Q: What does DFT-r2SCAN give for V3Ru4Zn (space group Pmmm)?
A: The C44 is 101 GPa, the C55 is 124 GPa and the C66 is 116 GPa.

Task: estimate the r2SCAN+U result for Cu1 F6 Zr1 (space group I4/mmm, no. 139).
Answer: EFG Vzz (Cu) 31.8 ×10²¹ V/m², asymmetry parameter of the electric field gradient at Cu 0.00, Cu NQCC (absolute value) 169 MHz, maximum copper nuclear quadrupole resonance (NQR) frequency 84.7 MHz, EFG Vzz (Zr) 5.51 ×10²¹ V/m² and asymmetry parameter of the electric field gradient at Zr 0.00